Compound & Space group & Theory & N(E$_{F}$) including spin-orbit coupling [per eV per atom] \\
\hline
ZnAu$_{3}$La$_{2}$Ge$_{4}$ & No. 115 & r²SCAN & 0.29 \\